First-principles data

Formula  Symmetry  Functional  Average Bader charge of Cu [e]  Average Bader charge of V [e]  Average Bader charge of Se [e]
CuV<sub>4</sub>Se<sub>8</sub>  #216  r2SCAN meta-GGA  0.48  1.40  -0.76